DFT results

Formula & Symmetry & System & Method & Remark & Result \\
\hline
α-cristobalite SiO2(101) with 4.9 OCH3 per nm² & - & surface O atom (bonded to H and Si; donating an H bond to S; 1.3 Å below the adsorbate-free surface's top heavy atom) beside reacted EtSH (split into C3H8S (with CH3 from the slab, with no bond to the surface) and H (on O)), coverage 0.61 per nm² & r²SCAN ΔSCF on r²SCAN+rVV10 geometries & its lab check passed, but had no case like this; other products may be lower & O 1s core ionization energy (relative to the vacuum level of the surface with no adsorbate, calibrated using one experimental peak) 536.53 eV; EB(O 1s) − EB(substrate O 1s) -0.32 eV; initial-state contribution to the substrate-referenced oxygen 1s binding-energy shift -0.41 eV; final-state (screening) contribution to the O 1s binding energy shift from the substrate line 0.09 eV \\
a-GaZnO (Ga:Zn = 2:1) & - & Zn atom (neighbours O at 1.93, 1.93, 2.05 and 2.25 Å; nearest metal Ga at 3.03 Å; 3.75 Å from the defect) at interstitial H (charge +1; as a hydroxyl; nearest metals Ga at 2.5 Å, Ga at 2.6 Å, Ga at 2.7 Å, Zn at 2.9 Å and Ga at 2.9 Å) & LAK ΔSCF on r²SCAN geometries & not checked against measurements; a learned potential made the glass; includes a lasting rearrangement of the glass; without the cell's charged background, about 0.2 eV higher per unit of positive charge & Zn 2p chemical shift in binding energy, referenced to the average of all Zn sites in the defect-free film 0.34 eV \\
amorphous In-Zn oxide (In:Zn = 5:1) & - & O atom (of a hydroxyl; neighbours Zn at 1.91 Å (which has 3 O), Zn at 1.96 Å (4 O); H at 1.000 Å; 1.0 Å from the defect) at interstitial H (charge -1; as a hydroxyl; nearest metals Zn at 2.4 Å, Zn at 2.4 Å, Zn at 2.5 Å, In at 2.5 Å and In at 3.1 Å) & r²SCAN & such values missed their lab check; a learned potential made the glass; metals trap two of the electrons, and in HSE06 such forms are almost never as stable as charge +1; includes a lasting rearrangement of the glass & ¹⁷O quadrupole coupling constant (C_Q) 5.14 MHz; electric-field-gradient (EFG) asymmetry η 0.72 \\
ordered Hf₀.₅Zr₀.₅O₂ & Pc & Sr substituting for Hf adjacent to the H interstitial (Sr_{Hf}–Hᵢ), polar orthorhombic phase, Hf and Zr in alternate (001) planes, charge -1, atom: O with 1 Zr at 1.99 Å, 1 Hf at 2.02 Å and 1 Sr at 2.26 Å, 2.3 Å from the defect & r²SCAN ΔSCF & such values missed their lab check & O 1s core-level shift relative to the same site in the perfect crystal -0.64 eV; O 1s core-level shift with respect to the site-averaged pristine bulk value -0.86 eV; initial-state O 1s binding-energy shift with respect to the corresponding site in the pristine crystal -0.69 eV; screening contribution to the O 1s binding-energy shift with respect to the corresponding site in the pristine crystal 0.05 eV \\
hexagonal La2O3 & P-3m1 & Al on La's site next to Al on La's site, charge 0, Ci but nearly C2h symmetry, atom: one of the defect's two Al, with 4 O and 1 Al as neighbours & r²SCAN & - & Einstein frequency along the stiffest axis (all other atoms fixed) 539 cm⁻¹; middle principal Einstein frequency of the atom with the rest of the lattice held fixed 527 cm⁻¹; ν̃_E (softest axis, all other atoms fixed) 405 cm⁻¹ \\
4H-silicon carbide & P6₃mc & Be substituting for Si adjacent to Mg substituting for Si (Be_{Si}–Mg_{Si}), 4H polytype, charge -1, spin 1/2, on the hexagonal site of Si and the hexagonal site of Si, about C1 symmetry, nucleus: Mg with 4 C at 2.06 to 2.19 Å, part of the defect, 2.17 Å from the atom with the most spin & DD-PBE0 on HSE06 geometries & may be spin-contaminated; the isotropic part lacks core polarization & isotropic part of the ²⁵Mg hyperfine tensor 6.65 MHz; anisotropic ²⁵Mg hyperfine coupling constant b (A∥ = a + 2b) 2.21 MHz \\
CoSi₂(111) without adsorbates, its outer trilayer consisting of one Co plane between two Si planes & - & I atom (bonded to Co and Si of the surface) of reacted HfI4 (split into HfI3 (on Co and Si) and I (on Co and Si)), surface coverage 0.91 nm⁻² & PBEsol ΔSCF on r²SCAN+rVV10 geometries & not checked against measurements; other products may be lower & ΔBE(I 3d5/2) vs. I bonded to Hf in HfI₄(g) (adsorbate-free surface work function Φ added) -1.75 eV \\
a-InGaZnO₄ (low density, 5.24 g/cc) & - & O atom (neighbours Ga at 1.85 Å (which has 4 O), Zn at 1.96 Å (3 O), Ga at 1.97 Å (5 O); 3.08 Å from the defect) at an O vacancy holding one H (charge 0; as H on metal; the missing O was bonded to 2 In and 2 Zn; nearest metals In at 2.0 Å, Zn at 2.2 Å, Zn at 2.2 Å, In at 2.2 Å and Ga at 2.7 Å) & LAK on r²SCAN geometries & not checked against measurements; a learned potential made the glass; it may ionize in a larger cell; this form is never the stable one in HSE06 & isotropic ¹⁷O hyperfine constant a_iso -75.2 MHz; smallest-magnitude principal component of the oxygen-17 hyperfine interaction -64.1 MHz; intermediate-magnitude principal component of the oxygen-17 hyperfine interaction -64.3 MHz; largest-magnitude principal value of the ¹⁷O hyperfine tensor -97.2 MHz \\
wurtzite aluminum nitride & - & Mg substituting for Al (Mg_{Al}), overall spin moment 1 μB when the defect charge is 0, 0 μB when it is -1 & DD-r²SCAN & such values missed their lab check & reorganization energy in charge state 0, from the optimized geometry of charge state -1 0.72 eV; Huang–Rhys factor S for relaxation in charge state 0 from the geometry of charge state -1 11; effective harmonic phonon energy of the q = 0 potential energy curve in the 0/-1 configuration coordinate diagram 54 meV; reorganization energy in charge state -1, from the optimized geometry of charge state 0 0.93 eV; Huang–Rhys factor S for relaxation in charge state -1 from the geometry of charge state 0 13; effective harmonic phonon energy of the q = -1 potential energy curve in the 0/-1 configuration coordinate diagram 66 meV \\
SnO₂(110) (rutile, initially clean) + 3.1 HBr(ads) per nm² & - & removal of one surface atom as H2O(g), cell area 1.29 nm² & RPBE//r²SCAN+rVV10 & not checked against measurements; an upper bound; sensitive to the slab's thickness & ΔE_rem (minimum over sites found, any ligands supplied by the surface) 1.44 eV \\
Si(110) surface with all other sites capped by H & - & band of the symmetric C-H stretch of CH3 bonded to Ga (mixed with the symmetric C-H stretch of CH3 bonded to Si; 2 modes per cell) at the reacting site after the step Ga(CH3)3(g) → Ga(CH3)2* + CH3* (at two bonded surface atoms (bare Si and bare Si)), simulation cell of 1.3 nm² & r²SCAN+rVV10 & the product may have lower forms & lower end of the band's harmonic frequency range 3003 cm⁻¹; position of the band's highest-lying mode in the harmonic approximation 3014 cm⁻¹ \\
single Rh adatom on clean GaAs(110) & - & - & transition-state theory on HSE06//r²SCAN+rVV10 with r²SCAN+rVV10's prefactor & the same calculation in r2SCAN+rVV10 missed its lab check on barriers; it lies within the top layers, so is no ordinary adatom; the saddle lies beneath the surface & rate constant k_hop(25 °C) per path, second easiest direction 1.1e-10 s⁻¹; rate constant k_hop(100 °C) per path, second easiest direction 3.2e-06 s⁻¹; rate constant k_hop(250 °C) per path, second easiest direction 0.38 s⁻¹; rate constant k_hop(400 °C) per path, second easiest direction 250 s⁻¹ \\
monoclinic hafnia & P2₁/c & F substituting for O adjacent to La substituting for Hf (F_{O}–La_{Hf}), charge +1, spin 1/2, on the O site with 3 Hf at a mean 2.08 Å, about C1 symmetry, nucleus: Hf with 7 O at 2.02 to 2.46 Å, 2.04 Å from the atom with the most spin & HSE & the isotropic part lacks core polarization & A_iso(¹⁷⁷Hf) -23.0 MHz; ¹⁷⁷Hf dipolar HFC A_dip (A∥ = A_iso + 2A_dip) -1.01 MHz \\
gallium nitride & P6₃mc & interstitial oxygen at an undissociated basal-plane screw dislocation, Burgers vector 1/3⟨11-20⟩, line along ⟨11-20⟩, core structure: shuffle set, in the middle of a six-membered ring, one defect per 12.7 Å of line & r²SCAN & this method missed its lab check in Si; the core shifts or is rebuilt, so it depends on the defects' spacing & Eb to the dislocation (Eb > 0 attractive), EF − E_VBM = 0.16 eV 2.80 eV; Eb to the dislocation (Eb > 0 attractive), EF − E_VBM = 2.15 eV 3.78 eV \\
a-GaZnO (Ga:Zn = 1:2) & - & O atom (bonded to 1 Ga and 2 Zn; to 1 Ga and 3 Zn without the defect; 2.17 Å from the defect) at an O vacancy (charge +2; the missing O was bonded to 1 Ga and 3 Zn; nearest metals Ga at 2.1 Å, Zn at 2.4 Å, Zn at 2.4 Å, Zn at 2.6 Å and Zn at 3.3 Å) & r²SCAN & such values missed their lab check; a learned potential made the glass; includes a lasting rearrangement of the glass & ¹⁷O quadrupole coupling constant (C_Q) 4.76 MHz; electric-field-gradient (EFG) asymmetry η 0.79 \\
Y-doped InSb (F-43m, 4.5×10²⁰ cm⁻³, 3.12% of In sites substituted) & - & periodic impurity array (q = 0), undoped r2SCAN+rVV10 latt. params., w/o SOC & HSE06 on r²SCAN geometries & not checked against measurements & zone-folding-corrected conduction-band group velocity relative to the undoped band's, at the Fermi level that one electron per dopant would give 0.97; Bloch character of the unfolded conduction band at the filling level for one electron per dopant atom 93 %; proportion of conduction-band wavefunction weight on Y sites at EF assuming one electron per dopant 1.3 %; conduction-band character from the original atom on the dopant site before substitution, at the one-electron-per-dopant Fermi level 1.7 % \\
diamond(100)-(2×1), with one H on each dimer atom, after replacing 11.9 H per nm² by Cl & - & reaction H(surface) + 1/2 Cl2(g) → Cl(surface) + 1/2 H2(g), cell area 1.01 nm² & RPBE//r²SCAN+rVV10 & r2SCAN+rVV10 missed its lab check on metals & ΔEr averaged over coverage from 0 to this value 1.06 eV \\
fcc Cu Σ7(321)[1̄11] symmetric tilt GB with Si solute & - & segregant areal density 1.05 nm^-2 & RPBE & the same calculation in r2SCAN missed its lab check & solute segregation energy from its most stable site in bulk Cu to the most favourable segregation site (negative for exothermic segregation) -0.38 eV \\
bromine-modified β-Si₃N₄(101̄0), obtained from the clean surface by replacing 3.0 N/nm² with 3 Br apiece & - & reaction N(surface) + 3/2 Br2(g) → 3 Br(surface) + 1/2 N2(g), cell area 1.32 nm² & rev-vdW-DF2//r²SCAN+rVV10 & not checked against measurements; a rebuilt layer, which a real surface needn't reach; this coverage is unstable against its neighbours, or a lower structure was missed & ΔEr averaged over coverage from 0 to this value -4.09 eV \\
substitutional F on the O site in amorphous Ga-Zn-O (Ga:Zn = 1:5) & - & averaged across sites & DD-PBE0 & a learned potential made the glass; not checked against measurements; some of its traps are shallow in r2SCAN, and may ionise in a larger cell & (-1/+1) transition level below the conduction band 0.01 eV \\
gas-phase ion-pair formation e⁻ + Ti(NHtBu)(OMe)3 → Ti(NHtBu)(OMe)2⁺ + OCH3⁻ + e⁻ & - & - & r²SCAN-D4//ωB97X-D3(BJ) & not checked against measurements & minimum energy thermochemically required for the reaction at 0 K 8.75 eV \\
germanium (100)-(2×1) whose dimers each hold one SH and one hydrogen, with all SH on the same side of the row & - & etch step (*Ge)2(*GeH)Ge(SH) + H2O(g) + H2O(g) → (*Ge)2Ge(OH)(SH) + *GeH2 + H2O(g) (H2O breaking the Ge-Ge dimer bond, with a second H2O as the proton's relay), site Ge, bonds at the start: S 2.26 Å, Ge 2.45 Å, Ge 2.46 Å, Ge 2.50 Å, 1.28 nm² cell & RPBE//r²SCAN+rVV10 & r2SCAN+rVV10 missed its lab check on barriers & activation barrier relative to the adsorbed state 1.58 eV; transition-state energy vs. reactants at infinite separation 1.40 eV; reverse barrier height referenced to the adsorbed products 0.67 eV; overall activation barrier including product desorption (maximum energy increase from any state to a subsequent one) 1.58 eV \\
non-crystalline In–Ga–Zn oxide with [In]:[Ga]:[Zn] = 2:2:1 & - & O atom (bonded to 2 In and 1 Ga; 2.66 Å from the defect) at interstitial H (charge -1; as a hydroxyl; nearest metals In at 2.6 Å, Ga at 2.7 Å, In at 2.8 Å, Ga at 2.8 Å and In at 2.8 Å) & LAK on r²SCAN geometries & such values missed their lab check; a learned potential made the glass; metals trap two of the electrons, and in HSE06 such forms are almost never as stable as charge +1; includes a lasting rearrangement of the glass & ¹⁷O quadrupole coupling constant (C_Q) -3.74 MHz \\
non-crystalline In–Ga–Zn oxide with [In]:[Ga]:[Zn] = 2:1:2 & - & O atom (bonded to 2 In and 1 Zn at 1.92 to 2.07 Å), non-defective cell, melt-quench realization 7 & r²SCAN with semicore states & such values missed their lab check; a learned potential made the glass & ¹⁷O quadrupole coupling constant (C_Q) 5.56 MHz \\
LiF (100) surface & - & ligand transfer F* + Hhfac → hfac* + HF, which hands hfac to a top Li atom (originally bonded to 5 F), cell area 1.18 nm² & RPBE//r²SCAN+rVV10 & r2SCAN+rVV10 missed its lab check on barriers; a lower path may exist; no saddle was found; the barrier may be largely the molecule's release from another site; the product has a lower form & activation barrier relative to the adsorbed state 1.06 eV \\
fluorinated monoclinic ZrO₂(1̄11) at a coverage of 18.0 F nm⁻² & - & recoil ejection of ZrF from the surface, outward-normal kick to the whole ZrF group incl. shared ligands, 3 Zr-O, 3 Zr-F and 1 F-Zr bonds to the surface, Zr 2.30 Å below the highest atom, 1.33 nm² cell, 0 K, one trajectory, 17.5 eV recoil & r²SCAN molecular dynamics & may be off, as the trajectory didn't conserve energy well & polar emission angle of ZrF₂O on clearing the surface 51 degrees; tangential translational energy of the ZrF₂O fragment as it breaks free of the surface 1.15 eV; kinetic part of the ZrF₂O rovibrational energy at escape 0.98 eV; E_kin of the slab at the instant the ejected ZrF₂O clears the surface 3.98 eV; maximum atomic displacement in the slab as the ZrF₂O clears the surface 2.96 angstrom \\
zinc telluride & F4̄3m & Te vacancy (V_{Te}), overall spin moment 0 μB when the defect charge is +2, 1 μB when it is +1 & HSE & one charge is never the lowest (negative U); such values missed their lab check & reorganization energy in charge state +2, from the optimized geometry of charge state +1 0.97 eV; reorganization energy in charge state +1, from the optimized geometry of charge state +2 0.60 eV \\
reaction of H₃O⁺(aq) with the WO₃ model cluster WO₂(OH)-OWO₂OH that hydrolyzes the W–O bond & - & 2 extra explicit H2O, [etchant] = 1 M, hydrolysis pathway & ωB97M-V/SMD//B3LYP-D4 & this method missed its lab check; in ωB97M-V/SMD it lies below a neighboring minimum, so is no barrier from that side; includes the metal's uptake of water; the metal may hold too few waters; forms with a further bridge, which can be much lower, were left out & Gibbs energy of the activated complex for tungsten–oxygen bond rupture minus that of the isolated reactants at 25 °C 15.5 kJ mol⁻¹ \\
defect complex of an oxygen vacancy and an added nitrogen atom near the a-HfO₂/a-SiO₂ heterointerface & - & 1.2 Å into the a-HfO₂ from interface 1 & TASK & one site in one model; a metastable level in HSE06; the same calculation in HSE06 missed its lab check & (0/-1) charge transition level above the VBM of amorphous HfO₂ 1.27 eV \\
α-Ga2O3 (R-3c) with Nb on 6.25% of the Ga sites (2.6×10²¹ cm⁻³) & - & periodic array of neutral dopants, at the undoped r2SCAN lattice, no spin-orbit coupling & r²SCAN & not checked against measurements; dopant states pin the Fermi level, so the carrier count is an estimate & impurity scattering potential for electrons (rms matrix element times cell volume) at q = 0.86 Å⁻¹ and 1.91 eV from the conduction band edge 16 eV Å³ \\
initially bare W(110), then modified (added O: 4.7 per nm²) & - & recoil ejection of WO from the surface, kick along the outward normal to the group WO as a whole with ligands that it shared with its neighbours, which has 10 W-W, 1 W-O and 2 O-W bonds to the surface and whose W lies 1.15 Å below the highest atom, 0.85 nm² cell at 0 K, one trajectory after a recoil of 16.07 eV, the departing fragment being the kicked atoms with any ligands that hung on them, less any that have broken away & r²SCAN molecular dynamics & - & height gained by the departing fragment at t = 133.54 fs 3.54 angstrom; height gained by the departing fragment at t = 166.64 fs 4.02 angstrom; height gained by the departing fragment at t = 207.06 fs 4.51 angstrom \\
beta-gallium(III) oxide & C2/m & N substituting for O adjacent to Zn substituting for Ga (N_{O}–Zn_{Ga}), charge +2, at a 4-fold site of Ga and a 3-fold site of O, C1 symmetry, local vibrational mode: the only one, mainly a stretch of O-N & HSE06 at r²SCAN's lattice & its lab check passed, but had no case like this & harmonic frequency 1438 cm⁻¹ \\